Formula; System; Functional; Remark; +1/0 trap level above the GaAs valence band edge [eV]; 0/-1 trap level above the GaAs valence band edge [eV]
an O vacancy with added H near the interface of Al2O3 on Ga-terminated GaAs(001); 0.1 Å into the amorphous Al2O3 from interface 1, the upper cation-terminated (001) face of GaAs against Al2O3; TASK; "one site in one model; a metastable level in HSE06; the same calculation in HSE06 missed its lab check"; 1.46; 0.62